First-principles data

SCAN+rVV10 predicts that the S_Se defect in CrSeI (P21/m) (1 in 8) has a calculated width of the largest electronic gap close to E_F of 1.163 eV and a calculated gap between the highest occupied and lowest unoccupied levels of 1.163 eV.